According to r2SCAN meta-GGA, a Zn atom (bonded to 3 O; to 4 O without the defect; 2.63 Å from the defect) at an O vacancy holding one H (charge +1; as H on metal; the missing O was bonded to 1 In, 1 Ga and 2 Zn; nearest metals Zn at 1.6 Å, In at 2.2 Å, Zn at 2.6 Å, Ga at 3.1 Å and In at 3.4 Å) in a-InGaZnO4 (cooling rate 270 K/ps) (remark: such values missed their lab check; a learned potential made the glass; includes a lasting rearrangement of the glass) has a zinc-67 quadrupolar coupling C_Q of 49.1 MHz and a quadrupolar asymmetry parameter ηQ of 0.20.